Within r2SCAN+U, Ca2AgNi2V3O12 [I41/acd] is found to have a volume of 11.9 Å³ per atom.